Task: estimate the PET-MAD-S 1.6 (machine-learned potential) result for Zr substituting for Nb in Ba4CaNb3O12 (Im-3m) (1 in 6).
Answer: substitution energy E_sub -2.25 eV

Q: What does HSE06 hybrid DFT give for the point defect Cr_Co in TaCo₂ (Fd3̄m) (on 1 of 16 sublattice sites) (remark: doubtful)?
A: The substitution energy E_sub is -0.04 eV.

Q: What does HSE06 hybrid DFT give for the point defect N_O (site 1 of 2) in AuBiOSe (P2₁) (on 1 of 8 sublattice sites) (remark: doubtful: it includes the strain energy of another functional's geometry)?
A: The substitution energy E_sub is 3.78 eV.

Task: estimate the rVV10 result for Bi substituting for Se (site 6 of 7) in Sn3GeSSe7 (P3m1) (1 in 21) (remark: doubtful).
Answer: substitution energy E_sub 0.60 eV

Task: estimate the PET-OMat-S (machine-learned potential) result for the point defect Pb_Al in Ce₃AlC (R3̄m) (on 1 of 7 sublattice sites).
Answer: substitution energy E_sub -0.80 eV

Task: estimate the MACE-MPA-0 (machine-learned potential) result for the point defect Bi_Mg (site 3 of 3) in Mg₃Cd₃S₅Se (Pm) (on 1 of 6 sublattice sites).
Answer: substitution energy E_sub 3.20 eV

Q: What does HSE06 hybrid DFT give for Sr substituting for La in La2CuAl6Si4 (R-3m) (1 in 8)?
A: The substitution energy E_sub is 0.80 eV.

Q: What does SOGGA11 give for As substituting for S (site 2 of 3) in Cd4S3Te (R3m) (1 in 12)?
A: The substitution energy E_sub is 2.08 eV.

Task: estimate the SCAN+rVV10 result for the point defect Be_Pt in PtN₂ (Pa3̄) (on 1 of 8 sublattice sites) (remark: doubtful: it includes the strain energy of another functional's geometry).
Answer: substitution energy E_sub 0.82 eV

Q: What does HSE06 hybrid DFT give for the point defect As_Te (site 1 of 2) in Cu₂HgSiSTe₃ (Cm) (on 1 of 12 sublattice sites) (remark: doubtful: it includes the strain energy of another functional's geometry)?
A: The substitution energy E_sub is 0.98 eV.

Q: What does PET-MAD-S 1.6 (machine-learned potential) give for Sc substituting for Te in TeO2 (C2/c) (1 in 8) (remark: doubtful: it includes the strain energy of another functional's geometry)?
A: The substitution energy E_sub is -5.25 eV.

Task: estimate the DFT (PBEsol) result for the point defect P_Ge in CaMgGe (P4/nmm) (on 1 of 8 sublattice sites).
Answer: substitution energy E_sub -0.47 eV

Task: estimate the r²SCAN-L result for Pt substituting for Cu in Ti2CuAl3 (P3m1) (1 in 4).
Answer: substitution energy E_sub -1.70 eV

Q: What does MACE-MPA-0 (machine-learned potential) give for the point defect Sb_Cu in NiAs-type SnCu (on 1 of 16 sublattice sites)?
A: The substitution energy E_sub is 0.73 eV.

Task: estimate the rSCAN result for the point defect Bi_Sn in SnWO₅ (C2) (on 1 of 4 sublattice sites) (remark: doubtful: it includes the strain energy of another functional's geometry).
Answer: substitution energy E_sub 3.04 eV

Task: estimate the r2SCAN meta-GGA result for the point defect Pd_Sn in stannite Cu₂HgSnTe₄ (on 1 of 4 sublattice sites).
Answer: substitution energy E_sub 0.73 eV

Q: What does PET-OMat-S (machine-learned potential) give for Cu substituting for Ni in ScNi6Si6 (P-31m) (1 in 18)?
A: The substitution energy E_sub is 0.92 eV.

Q: What does r2SCAN meta-GGA give for the point defect Bi_Sn in TaSnSe₂ (P6̄m2) (on 1 of 9 sublattice sites) (remark: doubtful)?
A: The substitution energy E_sub is -0.05 eV.

Q: What does SevenNet-0+D3(BJ) (machine-learned potential) give for the point defect I_Se in 1T-HfSe₂ (P3̄m1) (on 1 of 18 sublattice sites)?
A: The substitution energy E_sub is 0.07 eV.

Task: estimate the r2SCAN meta-GGA result for the point defect Ta_Sc in Sc₂BiSe (R3̄m) (on 1 of 14 sublattice sites).
Answer: substitution energy E_sub 3.33 eV

Task: estimate the HSE06+D3(BJ) result for As substituting for Se (site 3 of 4) in Ti2WMoSe8 (Imm2) (1 in 16) (remark: doubtful: it includes the strain energy of another functional's geometry).
Answer: substitution energy E_sub 2.13 eV

Q: What does r2SCAN meta-GGA give for the point defect Sr_Cd in rock-salt CdS (on 1 of 16 sublattice sites)?
A: The substitution energy E_sub is -3.24 eV.

Q: What does BEEF-vdW give for the point defect Zr_La in MgLaSn (P6̄2m) (on 1 of 9 sublattice sites) (remark: doubtful: it includes the strain energy of another functional's geometry)?
A: The substitution energy E_sub is 1.41 eV.

Task: estimate the PET-MAD-S 1.6 (machine-learned potential) result for the point defect Zr_Y in Y₂RuAgC (P4/mmm) (on 1 of 12 sublattice sites).
Answer: substitution energy E_sub 0.44 eV

Task: estimate the BEEF-vdW result for the point defect Ru_V in MAX-phase V₂GaC (on 1 of 16 sublattice sites) (remark: doubtful: it includes the strain energy of another functional's geometry).
Answer: substitution energy E_sub 1.32 eV

Q: What does HSE06 hybrid DFT give for the point defect Au_Zr in ZrS (P4/nmm) (on 1 of 16 sublattice sites) (remark: doubtful: the cell isn't fully relaxed)?
A: The substitution energy E_sub is 2.47 eV.

Task: estimate the r²SCAN+D3(BJ)+SOC result for the point defect Bi_Ge in Ag₂GeS₃ (Cmc2₁) (on 1 of 6 sublattice sites) (remark: doubtful: it includes the strain energy of another functional's geometry).
Answer: substitution energy E_sub 1.39 eV

Q: What does HSE06 hybrid DFT give for the point defect Zn_Ca in titanite-type CaGe₂O₅ (C2/c) (on 1 of 4 sublattice sites)?
A: The substitution energy E_sub is 4.44 eV.

Task: estimate the HSE06 hybrid DFT result for the point defect Li_Pd (site 2 of 5) in ScNbPd₁₄ (P4/mmm) (on 1 of 28 sublattice sites).
Answer: substitution energy E_sub -1.23 eV

Task: estimate the HSE06 hybrid DFT result for the point defect Ag_Rh in RhSn₂ (I4/mcm) (on 1 of 8 sublattice sites) (remark: doubtful).
Answer: substitution energy E_sub 1.99 eV

Task: estimate the HSE06 hybrid DFT result for the point defect Au_Ag (next to 2 Ag and 11 Co) in Co₅NiAg₂ (Cm) (on 1 of 6 sublattice sites) (remark: doubtful: it includes the strain energy of another functional's geometry).
Answer: substitution energy E_sub -0.80 eV

Q: What does DFT-LDA give for the point defect Al_In (site 1 of 2) in Ag₂In (P6̄2m) (on 1 of 9 sublattice sites) (remark: doubtful: it includes the strain energy of another functional's geometry)?
A: The substitution energy E_sub is -0.25 eV.